r2SCAN meta-GGA predicts that rhombohedral HfTi4Se8 (space group R-3m) has a Weiss temperature θW of -81 K.

r2SCAN meta-GGA predicts that orthorhombic CePtZn (space group Pnma) has a NN Pt–Zn separation of 2.68 Å and a NN Ce–Pt separation of 2.95 Å.